Simulation summary

rutile zinc fluoride (P4_2/mnm), +1.6% strain applied along the [100] axis
functional: mBJ
hole mass (harmonic mean over directions): 2.721 m_e